formula; system; functional; remark; principal ¹⁷⁷Hf hyperfine value (smallest in size) [MHz]; principal ¹⁷⁷Hf hyperfine value (middle in size) [MHz]; principal ¹⁷⁷Hf hyperfine value (largest in size) [MHz]
m-hafnium oxide; complex of a F atom occupying an O lattice site and a Lu atom occupying a Hf lattice site, charge -1, spin 1/2, on the O site with 3 Hf at a mean 2.08 Å, about C1 symmetry, nucleus: Hf with 7 O at 2.05 to 2.24 Å, 3.38 Å from the atom with the most spin; HSE06; "hardly checked against measurements for such a metal; the orbital term is left out, and may be large; the isotropic part lacks core polarization"; 17.1; 19.9; 20.1